TASK gives C on O's site with added H near the interface of amorphous Al2O3 on β-Ga2O3(-201) (3.4 Å deep, β-Ga$_2$O$_3$ side of interface 1) (remark: one site in one model; the same calculation in HSE06 missed its lab check) a (+1/-1) trap energy level above the β-Ga$_2$O$_3$ valence band (E$_T$ − E$_V$) of 1.92 eV.